Calculated properties

crystal; space group; system; theory; phonon frequency below which 50% of the heat is carried for a grain size of 100 nm [cm^-1]; phonon frequency below which 90% of the heat is carried for a grain size of 100 nm [cm^-1]
orthorhombic manganese silicon nitride; Pna21, orthorhombic; at 300 K; r²SCAN; 111; 356
monoclinic Mg2Si2As3P; C2, monoclinic; at 300 K; r²SCAN; 75; 148
monoclinic ScPSe4; C2/m, monoclinic; at 300 K; r2SCAN+rVV10; 43; 135
cubic CaGd2O4; Fd-3m, cubic; at 300 K; r²SCAN; 68; 151
monoclinic Sr2Bi2O5; P21/m, monoclinic; at 600 K; r²SCAN; 41; 169
Ag2CdSiTe3Se; Cm; at 300 K; r2SCAN+rVV10; 27; 84
rhombohedral Sr3SmRhO6; R-3c, rhombohedral; at 600 K; r²SCAN; 76; 205
trigonal Sr3Ga3SbSi2O14; P321, trigonal; at 300 K; r²SCAN; 68; 271
Cu3VTe3Se; R3m; at 300 K; r²SCAN; 44; 90
monoclinic KHoBeF6; P21/m, monoclinic; at 300 K; r²SCAN; 61; 337
orthorhombic GeAsTe; Pnna, orthorhombic; at 600 K; r2SCAN+rVV10; 33; 95
orthorhombic CaZn2WN4; Pmn21, orthorhombic; at 600 K; r²SCAN; 65; 153
rhombohedral K3Cu3As2; R-3m, rhombohedral; at 300 K; r²SCAN; 34; 136
tetragonal cesium tetrachloroplatinate; P4/mmm, tetragonal; at 300 K; r2SCAN+rVV10; 26; 52
Ruddlesden-Popper Sr3Fe2O6; -; at 300 K; r2SCAN+U; 94; 351
Cr4GeSe8; F-43m; at 600 K; r²SCAN; 47; 100
rhombohedral MgMnIn4Se8; R3m, rhombohedral; at 600 K; r2SCAN+rVV10; 33; 87
rhombohedral TlNdTe2; R-3m, rhombohedral; at 300 K; r2SCAN+rVV10; 31; 117
orthorhombic CuCoGeS4; Imma, orthorhombic; at 600 K; r²SCAN; 72; 184
monoclinic rubidium tetrachloroaurate; C2/c, monoclinic; at 300 K; r2SCAN+rVV10; 27; 73
rhombohedral CaIr(BO3)2; R-3, rhombohedral; at 600 K; r²SCAN; 93; 232
rhombohedral MgCr2SnSe6; R3, rhombohedral; at 600 K; r²SCAN; 52; 121
Sr2DyNbO6; P21/c; at 300 K; r²SCAN; 71; 218
orthorhombic SrMg2O3; Immm, orthorhombic; at 300 K; r²SCAN; 220; 437
monoclinic Y2MnScS6; P21/c, monoclinic; at 600 K; r²SCAN; 61; 223
triclinic MnV2TeO7; P-1, triclinic; at 600 K; r2SCAN+U; 53; 212
monoclinic NiFeS4; P21/c, monoclinic; at 600 K; r²SCAN; 129; 265
cubic lithia; Fm-3m, cubic; at 600 K; r²SCAN; 265; 483
tetragonal CaZrV2O8; I-4m2, tetragonal; at 300 K; r²SCAN; 98; 276
KMgAs; P4/nmm; at 600 K; r2SCAN+rVV10; 74; 229
trigonal InAlWO6; P-31c, trigonal; at 600 K; r²SCAN; 80; 258
monoclinic BaAu2GeSe2S2; C2, monoclinic; at 600 K; r2SCAN+rVV10; 28; 67